Computed values

PBEsol run on O8TaTi2V in Imm2 finished: mean atomic volume = 10.6 A^3/atom
WC run on C3OZr4 in Cmmm, P replacing O (P_O), substitution level 1/4 (remark: doubtful: it includes the strain energy of another functional's geometry) finished: energy of substitution = 4.53 eV
r2SCAN+rVV10 run on F2Mn in Pbcn, Al replacing Mn (Al_Mn), substitution level 1/8 (remark: doubtful: the moment doesn't fit the electron count, so bands are partly filled on this k-mesh) finished: calculated largest energy gap near the Fermi level = 2.627 eV, calculated energy gap between occupied and unoccupied states = 0.000 eV; vs experiment: undoped F2Mn (rutile, P42/mnm): band gap = 9.0 eV
SevenNet-l3i5 (machine-learned potential) run on CaF2Sr in R-3m finished: K0 = 35 GPa
BEEF-vdW run on cubic AsB in F-43m, Fe replacing B (Fe_B), substitution level 1/27 finished: energy of substitution = 2.24 eV
optB88-vdW run on WMo2Ge6 in Immm, (010) surface, 12.3 Å film finished: electronic DOS in a window of about ±0.2 eV centered on the Fermi energy = 0.660 states/eV per atom
rVV10 run on Hf2S3Se in Pm, two-dimensional crystal, layer number N = 1 (remark: doubtful: two programs disagree under rVV10) finished: directionally averaged hole effective mass (harmonic mean) = 0.227 m_e
r2SCAN run on Al3Fe4Ta (110) surface in P4/mmm, 10.3 Å thick film (remark: doubtful) finished: electronic DOS in a window of about ±0.2 eV centered on the Fermi energy = 0.595 states/eV per atom, DOS spin polarization near EF = -20.56 %, max. atomic spin moment ms = 2.600 μB
PBEsol run on ZnCdSn2O6 in R3 finished: longitudinal wave velocity of the polycrystalline aggregate = 6.175 km/s, transverse acoustic velocity vT in polycrystalline form = 3.207 km/s, Debye temperature from elastic constants = 468.3 K
r2SCAN run on CsTiO6I in C2 finished: a-axis length = 5.188 angstrom, lattice parameter b = 8.985 angstrom, length of lattice vector c = 6.761 angstrom, mass per unit volume = 4.254 g/cm3, ⟨dNN⟩ = 2.026 angstrom, average distance d_avg from Cs to the 6 nearest atoms = 3.067 angstrom
optB88-vdW run on CdMgO6Zn4 in P3 finished: calculated largest energy gap near the Fermi level = 1.007 eV, calculated energy gap between occupied and unoccupied states = 1.007 eV
PBEsol run on PtRh5 (110) surface in P4/mmm, 7.6 Å thick film finished: surface formation energy = 2.71 J/m^2
PBEsol run on tetragonal perovskite KNbO3, Ca replacing K (Ca_K), x_Ca = 25% finished: a-axis length = 3.981 angstrom, length of lattice vector c = 3.989 angstrom, ⟨d⟩ from the doped site to its 12 NNs = 2.775 angstrom, ΔV/V (per-atom volumes) = -1.330 %
HSE06 run on PbSSeSn in Cm finished: mean atomic volume = 27.4 A^3/atom
OFR2 run on Cu6BiO8 in Fm-3m, neutral Bi interstitial, 30-atom cell finished: electronic DOS in a window of about ±0.4 eV centered on the Fermi energy = 0.666 states/eV per atom
LDA run on Cd5MgS6 in R3, Sb replacing S (Sb_S) (site 4 of 4), x_Sb = 16.7% (remark: doubtful) finished: net magnetic moment of the simulation cell (spin only) = 0.423 μB, max. atomic spin moment ms = 0.239 μB
r2SCAN run on Ag2MgSSe3Si in Cm, Cd replacing Ag (Cd_Ag), substitution level 1/8 finished: a-axis length = 8.032 angstrom, lattice parameter b = 8.178 angstrom, length of lattice vector c = 7.184 angstrom, ⟨d⟩ from the doped site to its 4 NNs = 2.641 angstrom, ΔV/V (per-atom volumes) = 1.457 %
r2SCAN run on Al3Fe2Ru in P4/mmm (remark: doubtful: it includes the strain energy of another functional's geometry) finished: formation energy = -0.33 eV/atom
MACE-MPA-0 (machine-learned potential) run on CrNNb (101) surface in P4/nmm, 8.3 Å thick film finished: surface formation energy = 2.65 J/m^2
HSE06 run on Al4Cr, (101) slab, ~12 Å slab cut parallel to {215} of the tetragonal parent structure, with Ga occupying the outermost Al sites finished: net magnetic moment μ = 0.57 μB/atom
r2SCAN+SOC run on AgF3K (001) surface in Pnma, 12.0 Å thick film (remark: doubtful: it includes the strain energy of another functional's geometry) finished: surface formation energy = 0.30 J/m^2
PBEsol run on CsLiMgS2 (100) surface in I-4m2, 6.2 Å thick film finished: calculated band gap = 1.64 eV
PET-OMAD-S (machine-learned potential) run on Au2In3 in P63/mmc finished: Hill shear modulus = 14.37 GPa, Young's modulus (Voigt–Reuss–Hill average) = 40.40 GPa, second-order elastic constant C11 = 81.43 GPa, second-order elastic constant C12 = 67.02 GPa, second-order elastic constant C13 = 58.93 GPa, second-order elastic constant C33 = 116.2 GPa
r2SCAN run on As2In4PSb in I-42m finished: formation energy = -0.34 eV/atom
MACE-MPA-0 (machine-learned potential) run on La4IrRh3Au2 in Cm finished: formation energy = -0.76 eV/atom
r2SCAN+D3(BJ) run on NbS8TaW2 in P-6m2 finished: electronic DOS in a window of about ±0.4 eV centered on the Fermi energy = 0.346 states/eV per atom
LAK run on CaSi4Sr in P-3m1, Sc replacing Ca (Sc_Ca), substitution level 1/4 finished: electronic DOS in a window of about ±0.4 eV centered on the Fermi energy = 0.199 states/eV per atom
r2SCAN+rVV10 run on Li3Ni2O6Sb (010) surface in C2/m, 8.9 Å thick film finished: electron affinity = 3.53 eV
r2SCAN+D3(BJ) run on Pt2STe3 in C2/m, two-dimensional crystal, 2-layer finished: cleavage energy Ecl = 0.38 J/m^2
r2SCAN run on Au4CuMg2Sn in R-3m, neutral Mg-site vacancy (V_Mg), supercell size: 32 atoms finished: mean outward NN displacement Δr around the defect = -0.092 angstrom, largest host-atom relaxation distance = 0.760 angstrom
TM run on MoTa7 in I4/mmm finished: electronic DOS in a window of about ±0.2 eV centered on the Fermi energy = 1.202 states/eV per atom
r2SCAN+rVV10 run on HfMoSe8Sn2 in C2/m, two-dimensional crystal, layer number N = 1 (remark: not the ground state) finished: electronic DOS in a window of about ±0.2 eV centered on the Fermi energy = 0.272 states/eV per atom, DOS spin polarization near EF = 50.73 %, max. atomic spin moment ms = 1.681 μB